{"formula": "MgZnSe2", "sg": "P-4m2", "case": "Sb on Se's site, an ordered alloy", "xc": "r2SCAN+rVV10", "distance between Sb and its nearest neighbor Zn in the +3 charge state [Å]": 2.60, "off-center displacement of Sb (charge state +3) [Å]": 1.70, "distance between Sb and its nearest neighbor Zn in the +2 charge state [Å]": 2.62, "off-center displacement of Sb (charge state +2) [Å]": 0.91}